C12H12O6P2 (space group No. 14) / r²SCAN+rVV10 / energy offset between the first and second valence bands: 0.12 eV
F7 P1 Pb1 (space group No. 2) / r²SCAN+rVV10 / energy offset between the first and second valence bands: 0.01 eV
Rb3 Sc3 Se8 Zr1 (space group No. 166) / r²SCAN+rVV10 / energy offset between the first and second valence bands: 0.00 eV
CdIn2Se2S2 (space group C2) / r²SCAN+rVV10 / energy offset between the first and second valence bands: 0.01 eV
Cl4 Cu2 Hg1 (space group No. 111) / DFT-r2SCAN / energy offset between the first and second valence bands: 0.00 eV
C13H13Cl2NO (space group No. 4) / r²SCAN+rVV10 / energy offset between the first and second valence bands: 0.01 eV
nitronium hexafluoroarsenate (space group No. 12) / r²SCAN+rVV10 / energy offset between the first and second valence bands: 0.03 eV
Cs4 I5 Tl1 (space group No. 79) / r²SCAN+rVV10 / energy offset between the first and second valence bands: 0.39 eV
STO (space group No. 148) / DFT-r2SCAN / energy offset between the first and second valence bands: 0.00 eV
H12 K2 N6 Zr1 (space group No. 167) / DFT-r2SCAN / energy offset between the first and second valence bands: 0.13 eV
NaCdGaF6 (space group P-31c) / DFT-r2SCAN / energy offset between the first and second valence bands: 0.00 eV
K3 O6 Pm1 Pr2 (space group No. 12) / DFT-r2SCAN / energy offset between the first and second valence bands: 0.00 eV
Cd1 Mg2 S4 Zn1 (space group No. 121) / DFT-r2SCAN / energy offset between the first and second valence bands: 0.00 eV
As1 Ba1 O6 V1 (space group No. 149) / DFT-r2SCAN / energy offset between the first and second valence bands: 0.20 eV
Li2HfN2 (space group P-3m1) / DFT-r2SCAN / energy offset between the first and second valence bands: 0.00 eV
VC10O6N3H8 (space group No. 5) / r²SCAN+rVV10 / energy offset between the first and second valence bands: 0.07 eV